ScAl7N8 (Cm), Nb on Al's site, an ordered alloy, on the 2a site with 4 N neighbours at a mean 1.91 Å | HSE | distance from the Nb atom to its nearest neighbour, N (charge -1): 2.06 Å | displacement of the Nb atom from the lattice site (charge -1): 0.46 Å | distance from the Nb atom to its nearest neighbour, N (charge -2): 2.09 Å | displacement of the Nb atom from the lattice site (charge -2): 0.56 Å